DFT results

At the evGW0@r2SCAN level, tetragonal LiInSe₂ (lithium indium diselenide) in I4₁/amd shows a calculated maximum gap around the Fermi energy of 1.173 eV and a calculated HOMO-LUMO gap of 1.173 eV. When LiInSe2 (Pna21) is measured, the band gap is 2.85 eV.
According to TASK, substitutional N on the O site (N_{O}) (4-fold site) in monoclinic Y₂Zr₂O₇ (yttrium zirconate) in C2/m (1 of 21 replaced) has a calculated maximum gap around the Fermi energy of 3.962 eV and a calculated HOMO-LUMO gap of 1.423 eV.